Formula	Space group	Theory	Remark	Volume [Å3/atom]
MnPd$_3$Pt$_2$	#5	HSE06	not the ground state	15.1